formula; case; functional; remark; mixing energy relative to isostructural Na2ReI6 and Na2ReBr6 sheets [meV/atom]
Na2ReI3Br3; sheet; r2SCAN; doubtful: it includes the strain energy of another functional's geometry; 2.605